Simulation summary

1. C15b SnCu4Mg, -0.75% uniaxial strain along [110]: PBE (remark: doubtful) N(E) within ~0.2 eV of E_F 0.150 states/eV per atom
2. B2 RuHf: PBEsol N(E) within ~0.2 eV of E_F 0.231 states/eV per atom, avg. Fermi velocity v_F 7.269 10⁵ m/s, ħω_p (directional average) 4.442 eV, ρ_0λ averaged over transport directions 20.78 10⁻¹⁶ Ω m²